DFT results

PtNi5 [Cmmm, orthorhombic], +2% strain along [001], no Poisson relaxation | BLYP | computed band gap Eg 0.0 eV
W2S3Se [R3m, rhombohedral] | PBE+D3(BJ) | crystallographic density Dx 8.358 g/cm3 | ⟨dNN⟩ 2.430 angstrom | length of lattice vector a 3.188 angstrom | unit cell dimension c 36.76 angstrom | mean distance d_avg of the 6 nearest atoms from the W site 2.440 angstrom
RbAgI2 [P-3m1, trigonal], under 3 GPa | GGA-PBEsol | computed band gap Eg 2.3 eV
tetrataenite (NiFe), P4/mmm symmetry prior to optimization | DFT-LDA | computed band gap Eg 0.0 eV
antiferrodistortive EuTiO3, (001)-plane biaxial strain: +2.4% | r²SCAN | max. atomic spin moment ms 6.618 Bohr magnetons | strain-induced change in total energy 13.48 meV per atom | ⟨σ∥⟩ (tension positive) 7.430 GPa
Co2Au3In3 [P3m1, trigonal], uniaxial strain ε = +3% along [0001] | DFT-LDA | average volume per atom 19 Å³ per atom
YGaO3 [R32], R32 order with 57% unlike pairs | RPBE (remark: doubtful: it includes the strain energy of another functional's geometry) | energy relative to the R32 ordering with 71% unlike pairs -1.229 meV per atom
Pb2NBr [R-3m, rhombohedral] | BLYP | computed band gap Eg 0.0 eV
NaO [P-62m, hexagonal], (11-20)-plane biaxial strain: -1.6% | DFT-LDA | strain-induced change in total energy 2.613 meV per atom | ⟨σ∥⟩ (tension positive) -2.412 GPa
In6As5Sb [P3m1] | PET-OMat-S (machine-learned potential) (remark: without LO-TO splitting) | maximum zone-center phonon frequency (no LO-TO splitting) 207 cm^-1
WMo7Ir5Pt3 [Pm, monoclinic], uniaxial strain ε = +1% along [001] | GGA-PBEsol | average volume per atom 15 Å³ per atom
B1 PbTe | PET-OMat-S (machine-learned potential) | polycrystalline longitudinal sound velocity 2.783 km s⁻¹ | polycrystalline transverse sound velocity 1.501 km s⁻¹ | ΘD (elastic) 151.8 K; vs measured: longitudinal speed of sound 2910 m/s (300 K, ultrasonic pulse-echo), transverse speed of sound 1610 m/s (300 K, ultrasonic pulse-echo), Debye temperature 125 K (cubic, single crystal)